{"formula": "scotlandite (PbSO₃)", "case": "(010) surface plane, film 5.4 angstroms in thickness", "xc": "GGA-PBE", "specific surface energy [J m-2]": 0.2}
{"formula": "PbSnSSe(11-20)", "sg": "R3m", "case": "film 6.4 angstroms in thickness", "xc": "LDA", "remark": "doubtful: it includes the strain energy of another functional's geometry", "specific surface energy [J m-2]": 0.5}
{"formula": "rock salt YN(001)", "sg": "Fm-3m", "case": "film 12.3 angstroms in thickness", "xc": "PET-OMAD-S+D3(BJ) (machine-learned potential)", "specific surface energy [J m-2]": 1.7}
{"formula": "CdSiNSb(11-20)", "sg": "P3m1", "case": "film 7.8 angstroms in thickness", "xc": "GGA-PBE", "specific surface energy [J m-2]": 0.3}
{"formula": "MgSnSSe(11-20)", "sg": "R3m", "case": "film 7.8 angstroms in thickness", "xc": "MACE-MPA-0 (machine-learned potential)", "specific surface energy [J m-2]": 0.3}
{"formula": "Ge₃Si₆C(010)", "sg": "Cm", "case": "film 5.6 angstroms in thickness", "xc": "GGA-PBE", "remark": "doubtful: it includes the strain energy of another functional's geometry", "specific surface energy [J m-2]": 1.3}
{"formula": "In₆SbAs₂P₃(10-10)", "sg": "P31m", "case": "film 6.5 angstroms in thickness", "xc": "GGA-PBE", "specific surface energy [J m-2]": 0.4}
{"formula": "hafnium oxide HfO₂", "sg": "P4₂/nmc", "case": "(100) surface plane, film 3.5 angstroms in thickness", "xc": "r²SCAN", "specific surface energy [J m-2]": 1.1}
{"formula": "cobalt chromium silicide CoCrSi₂", "sg": "P2₁", "case": "(001) surface plane, film 13.7 angstroms in thickness", "xc": "MACE-MPA-0 (machine-learned potential)", "specific surface energy [J m-2]": 2.1}
{"formula": "Co-Fe compound CoFe", "sg": "P-6m2", "case": "(11-20) surface plane, film 8.7 angstroms in thickness", "xc": "r²SCAN", "remark": "doubtful: it includes the strain energy of another functional's geometry", "specific surface energy [J m-2]": 1.6}
{"formula": "W-Mo compound W₂Mo", "sg": "C2/m", "case": "(110) surface plane, film 9.0 angstroms in thickness", "xc": "SevenNet-l3i5 (machine-learned potential)", "specific surface energy [J m-2]": 4.2}
{"formula": "barium copper fluoride BaCuF₄", "sg": "Cmc2₁", "case": "(010) surface plane, film 21.4 angstroms in thickness", "xc": "GGA-PBEsol", "specific surface energy [J m-2]": 0.3}
{"formula": "nickel arsenide NiAs₂", "sg": "Fm-3m", "case": "(111) surface plane, film 10.2 angstroms in thickness", "xc": "PET-OMat-S (machine-learned potential)", "specific surface energy [J m-2]": 0.5}
{"formula": "Ni-Ag-Cu-Al compound NiAg₂Cu₂Al₅", "sg": "Cm", "case": "(010) surface plane, film 8.2 angstroms in thickness", "xc": "r²SCAN", "remark": "doubtful: it includes the strain energy of another functional's geometry", "specific surface energy [J m-2]": 1.4}
{"formula": "FeB-type YNi(010)", "sg": "Pnma", "case": "film 6.1 angstroms in thickness", "xc": "GGA-PBEsol", "specific surface energy [J m-2]": 1.4}
{"formula": "niobium rhenium silicide NbReSi", "sg": "P-62m", "case": "(10-10) surface plane, film 17.8 angstroms in thickness", "xc": "GGA-PBEsol", "remark": "doubtful: it includes the strain energy of another functional's geometry", "specific surface energy [J m-2]": 2.9}